Q: What does r²SCAN+rVV10 give for Cs2Yb2BiAs (P4mm, #99)?
A: The formation energy per atom is -0.93 eV per atom.

Q: What does r²SCAN give for SrMg3Si3 (Cmcm, #63)?
A: The formation energy per atom is -0.32 eV per atom.